Within r2SCAN+rVV10, RbBa3N (No. 194) is found to have a formation energy from the elements of -0.32 eV/atom.

MnOsF6 (No. 148) was studied in r2SCAN+U, where its formation energy from the elements equals -2.29 eV/atom.

LiCo3N (Pm-3m) was studied in r2SCAN, where its density equals 6.25 g/cm^3, its decomposition energy (negative if stable) equals 135 meV/atom, its cohesive energy equals 4.14 eV/atom and its density of states at the Fermi energy equals 0.18 per eV per atom.

lithium calcium aluminium fluoride (LiCaAlF6) (No. 149) was studied in HSE06, where its calculated minimum direct band gap equals 10.21 eV, its density equals 2.96 g/cm^3 and its decomposition energy (negative if stable) equals -20 meV/atom. Experimentally, LiCaAlF6 (P-31c) has an optical gap of 10.7 eV (optical absorption edge). Experimentally, LiCaAlF6 (trigonal, P-31c) has a density of 2.99 g/cm³ (300 K).

titanium diphosphide (TiP2) (No. 62) (compare: mixture) was studied in PBEsol, where its GGA-PBEsol atomic volume equals 13.73 A^3/atom and its E_form at the PBEsol level equals -0.963 eV/atom.

Within r2SCAN, Ca2RhN2 (I4/mmm) is found to have a V/N of 15.8 A^3/atom.

TiCuB (No. 62) was studied in r2SCAN, where its formation energy from the elements equals -0.43 eV/atom.

Within r2SCAN, defect chalcopyrite zinc selenogallate is found to have a formation energy from the elements of -0.77 eV/atom.

Within r2SCAN, VTc(SO4)3 (No. 146) is found to have a largest site-resolved magnetic moment of 1.86 Bohr magnetons, a net magnetization of 0.00 T and an abs(P(E_F)) of 100 %.

Within r2SCAN, Gd3CNH2 (R3m) is found to have a density of 8.03 g/cm^3, a cohesive energy of 5.06 eV/atom and a density of states at the Fermi energy of 0.06 per eV per atom.

Within r2SCAN+rVV10, Na3Fe2S4 (Cm) is found to have a density of 2.62 g/cm^3 and a cohesive energy of 3.81 eV/atom. In experiments on Na3Fe2S4 (Pnma), the density is 2.71 g/cm³ (X-ray density, X-ray diffraction).

Within r2SCAN, V2SiB2 (No. 194) (nonmagnetic calculation) is found to have a V/N of 10.3 A^3/atom.

Within r2SCAN, PaBeSi (No. 194) is found to have a formation energy from the elements of -0.50 eV/atom.

Within HSE06, InThF7 (No. 47) is found to have a magnetic moment per atom of 0.00 μB/atom.

BaNiSb (No. 187) was studied in r2SCAN+rVV10, where its density equals 6.37 g/cm^3, its decomposition energy (negative if stable) equals 123 meV/atom, its cohesive energy equals 4.01 eV/atom and its density of states at the Fermi energy equals 0.85 per eV per atom.

baria (BaO) (No. 63) was studied in r2SCANh, where its calculated electronic band gap equals 3.74 eV. Measurements on BaO (rocksalt, Fm-3m) find a band gap of 4.0 eV.

Within r2SCAN, Sc2Ir5AlB2 (No. 127) is found to have a V/N of 13.2 A^3/atom.

Within an optimally tuned hybrid (PBE-based), KB2F7 (Pca21) is found to have a calculated optimally tuned hybrid-functional separation between the lowest direct gap and the fundamental gap of 0.00 eV, a tuned short-range exact-exchange admixture of 50.3 % and a spatial spread of the Wannier orbital on which the hybrid functional is tuned of 1.46 Å².

Within PBE, RbAu4In6 (No. 187) is found to have a magnetic moment per atom of 0.00 μB/atom.

Within r2SCAN+rVV10, CsZn4P3 (R-3m) is found to have a magnetic moment per atom of 0.00 μB/atom.

AuCl (Ibam) was studied in r2SCAN+rVV10, where its magnetic moment per atom equals 0.00 μB/atom.

Within r2SCAN, Cs7Th6Cl31 (R-3) is found to have a density of 4.23 g/cm^3, a decomposition energy (negative if stable) of 33 meV/atom and a cohesive energy of 4.30 eV/atom.

PdICl (P3m1) was studied in r2SCAN+rVV10, where its formation energy from the elements equals -0.44 eV/atom.

Within r2SCAN, BePO3F (R3) is found to have a V/N of 17.4 A^3/atom.